{"formula": "Fm-3m LaMg3(110) on Fm-3m CaF2(110)", "xc": "r2SCAN+rVV10 with HSE06 band edges", "remark": "this method failed a lab check: a barrier's change between two metals on one substrate", "Ec − EF at the interface [eV]": 2.47, "EF − Ev at the interface [eV]": 7.02}
{"formula": "PdHg(111) on top of Cu2ZnGeTe4(001)", "xc": "r2SCAN+rVV10", "remark": "this method failed a lab check: work of separation", "work of separation W_sep [J/m^2]": 1.76}
{"formula": "F-43m InAs(100) on P4mm BaTiO3(100)", "xc": "r2SCAN+rVV10 with HSE06 band edges", "VBO (InAs − BaTiO3) [eV]": 2.97, "CBO (InAs − BaTiO3) [eV]": -0.0205}
{"formula": "Fm-3m ZrN(100) on Pmc21 AlGaN2(010) [wurtzite (10-10)]", "xc": "r2SCAN+rVV10 with HSE06 band edges", "remark": "this method failed a lab check: a barrier's change between two metals on one substrate", "Ec − EF at the interface [eV]": 1.84, "EF − Ev at the interface [eV]": 2.55}